Calculated properties

According to r2SCAN, an O atom (neighbours Ga at 1.83 Å (which has 4 O), Ga at 1.84 Å (4 O), In at 2.32 Å (5 O); 2.65 Å from the defect) at interstitial H (charge -1; as H on metal; nearest metals Zn at 1.7 Å, In at 1.9 Å, Zn at 3.2 Å, Ga at 3.3 Å and Ga at 3.3 Å) in amorphous oxide with a metal composition of In:Ga:Zn = 1:1:2 (remark: not checked against measurements; a learned potential made the glass; usually not the lowest form at this charge; without the cell's charged background, about 0.2 eV higher per unit of positive charge; with the core hole its sign may differ) has an initial-state ΔBE(O 1s) vs. the O mean in the defect-free film of 0.04 eV and an initial-state O 1s core-level binding energy shift relative to the same atom in the defect-free structure of -0.42 eV. At the transition-state theory on RPBE with r2SCAN+rVV10's prefactor level, an individual S atom on the (111) surface of Cu (remark: the same calculation in r2SCAN+rVV10 missed its lab check on barriers; only a scale, as the barrier is under 3 kT) shows a Γ$_{hop}$ per path in the easiest direction at 400 °C of 2.3e+11 s⁻¹. According to harmonic transition-state theory on rev-vdW-DF2, the reaction MoCl4* + SiI3* → MoCl3* + SiClI3* on Si-terminated tetragonal MoSi2(112) (remark: this method missed its lab check on barriers; the surface itself rearranges; further bonds break past the saddle) has a 200 °C forward rate constant per site at unit coverages, log10(k/s⁻¹) of 8.6, a 300 °C forward rate constant per site at unit coverages, log10(k/s⁻¹) of 9.3 and a 400 °C forward rate constant per site at unit coverages, log10(k/s⁻¹) of 9.8. According to scalar-relativistic CCSD(T), the rhodium–iodine neutral-atom pair in isolation (lowest state found, impact parameter b = 0, vs. E$_{cm}$) (remark: not checked against measurements) has a classical turning point at 1 eV of 1.933 angstrom, a classical turning point at 3 eV of 1.854 angstrom, a classical turning point at 10 eV of 1.691 angstrom, a classical turning point at 30 eV of 1.485 angstrom and a classical turning point at 100 eV of 1.225 angstrom. At the ωB97M-V//ωB97X-D3(BJ) level, gaseous Ru(O)H2⁻ (doublet, anion of: dihydridooxoruthenium) shows an E$_{elec}$(S = 3/2) − E$_{elec}$(S = 1/2) of 0.42 eV. At the r2SCAN-D4/SMD//B3LYP-D4 level, the aqueous hydrolysis of the Si-O bond of Si(NHSiH$_{3}$)$_{2}$(OH)-OSiH$_{3}$ (SiON cluster model) assisted by H$_{3}$PO$_{4}$ (extra explicit waters: 3, etchant: 1 M, mechanism: associative) (remark: this method missed its lab check; the change with temperature is unreliable) shows a log10 of the per-bond transition state theory rate in s⁻¹ at 80 °C in 1 M etchant of 1.8 and a log10 of the per-bond transition state theory rate in s⁻¹ at 160 °C in 1 M etchant of 1.8. According to r2SCAN, an In atom (with a share of the trapped electrons; neighbours O at 2.14, 2.23, 2.24, 2.38 and 2.63 Å; nearest metal In at 2.80 Å; 5.23 Å from the defect) at an O vacancy holding one H (charge -1; as H on metal; the missing O was bonded to 2 In and 2 Ga; nearest metals Ga at 1.8 Å, Ga at 2.3 Å, In at 2.5 Å, Zn at 3.4 Å and In at 3.5 Å) in InGaZnO$_{4}$ (amorphous, quench rate = 270 K/ps) (remark: such values missed their lab check, which had only other elements; a learned potential made the glass; the structure isn't a minimum in HSE06; it may ionize in a larger cell; metals trap two of the electrons, and in HSE06 such forms are almost never as stable as charge +1; includes a lasting rearrangement of the glass) has a ¹¹⁵In quadrupole coupling C_Q (eQV_zz/h) of -307 MHz and an electric field gradient asymmetry parameter of 0.77. According to PBEsol ΔSCF on r2SCAN+rVV10 geometries, a C atom (in CO; bonded to O, and to Si and Ge of the surface) of reacted CO (inserted into a surface Ge-Si bond) on Si0.5Ge0.5(100)-(2×1), with one H on each dimer atom (coverage 0.82 per nm²) (remark: not checked against measurements; one random arrangement of the alloy; other products may be lower; less sure, as electrons probably drifted into a level that the hole pulls down) has a ΔBE(C 1s) vs. C bonded to O in CO(g) of -6.11 eV. According to HSE06, interstitial O in amorphous In-Zn oxide (In:Zn = 1:2) (at a site where it rests at charge 0 as a peroxide ion, with O bonded to Zn at 1.97 Å, In at 2.09 Å, and O bonded to Zn at 2.06 Å, Zn at 2.12 Å, Zn at 2.18 Å) (remark: a learned potential made the glass; not checked against measurements, and a related check on crystals missed; a single hole may be bound too weakly; one site in one model; a lower form of another sort isn't counted) has an acceptor level (0/−) below E$_{c}$ of 0.13 eV, a double acceptor level (−/2−) below E$_{c}$ of 0.71 eV, an acceptor level (0/−) above E$_{v}$ of 1.89 eV and a double acceptor level (−/2−) above E$_{v}$ of 1.30 eV. At the r2SCAN+rVV10 level, the reaction [CH3O3S]* + Mo(CO)6 → [CH3O3S]Mo(CO)5* + CO at a full inhibitor layer of methanesulfonic acid (bound by MeSO3H → CH3SO3* + ½ H2; 5.9 per nm²) on bare molybdenum(110) (slab cell with a surface area of 1.54 nm²) (remark: not checked against measurements) shows an energy of the transition state with respect to the separated reactants of 0.94 eV, an activation barrier from the adsorbed state of 1.43 eV, an E(adsorbed products) − E(separated reactants) of 0.17 eV and an overall reaction energy, separated reactants to separated products of 0.32 eV. At the r2SCAN level, an interstitial Ru in porous organosilicate glass (SiCOH) (methyl:Si ratio 2:3) (charge state q = 0, arithmetic mean over cells) (remark: the glass is a bond-switching model) shows a Ru Bader charge, initial configuration of migration of 0.05 e, a total magnetic moment in the initial state of migration of 0 μ_B, a d$_{NN}$(Ru) in the initial state of migration of 1.54 angstrom and a strain energy of the amorphous host at the initial state of the hop of 8.03 eV. At the PBEsol on HSE06 geometries level, a silicon dopant on an aluminum site (Si$_\text{Al}$) in corundum (aluminium oxide) (charge 0, spin 1/2, about C3 symmetry, nucleus: O with 4 Al at 1.86 to 1.98 Å, 4.15 Å from the atom with the most spin, mean of 3 alike) (remark: this charge is never the stable one) shows a ¹⁷O isotropic hyperfine coupling constant of -11.1 MHz, an anisotropic part b of the ¹⁷O hyperfine interaction (A∥ = a$_{iso}$ + 2b) of -0.48 MHz, a ¹⁷O quadrupolar coupling constant C$_{Q}$ of 2.20 MHz and a site spin magnetisation (Voronoi-cell integration) of 0.004 electrons. At the r2SCAN level, an O atom (bonded to 3 In; 2.68 Å from the defect) at an O vacancy holding one H (charge +1; as H on metal; the missing O was bonded to 3 In and 1 Ga; nearest metals In at 2.1 Å, Ga at 2.1 Å, In at 2.4 Å, In at 2.6 Å and In at 3.3 Å) in amorphous In-Ga-O with In:Ga = 2:1 (remark: not checked against measurements; a learned potential made the glass; without the cell's charged background, about 0.2 eV higher per unit of positive charge; with the core hole its sign may differ) shows an initial-state ΔBE(O 1s) vs. the O mean in the defect-free film of 0.18 eV and an initial-state O 1s core-level binding energy shift relative to the same atom in the defect-free structure of 0.06 eV. At the RPBE//rev-vdW-DF2 level, the CHCHCHCHC* fragmentation step giving CHCHCHC* + CH* on an IrAl(110) slab with an Al/Ir mixed termination shows an activation energy from the adsorbed reactant of 1.12 eV. According to PBE0-D3(BJ), the gas-phase reaction Si(NMe2)3(hfac) → Si(NMe2)3 + hfac (hfac: hexafluoroacetylacetonato) has a shortest Si-O distance to the leaving ligand in the reactant of 1.706 angstrom, a largest Si-O separation between the centre and the leaving ligand in the reactant of 3.446 angstrom, a total Wiberg-Mayer bond order to the dissociating ligand of 0.59, a relaxed force constant of the bond that breaks of 294 N/m, a Bader fragment charge of the leaving ligand before dissociation of -0.89 e and a bond snapping energy (electronic, unrelaxed fragments) of 506 kJ mol⁻¹. At the HSE06 level, defect complex of an oxygen vacancy and an added nitrogen atom near the a-Al$_{2}$O$_{3}$/a-InGaZn$_{4}$O$_{7}$ heterointerface (z = 0.2 Å into amorphous InGaZn$_{4}$O$_{7}$, with z = 0 at interface 2) (remark: one site in one model; one charge is only metastable; the glass itself may hold the carrier; this method missed its lab check) shows a defect level (+2/+1) above E$_{V}$ of a-InGaZn$_{4}$O$_{7}$ of 2.51 eV.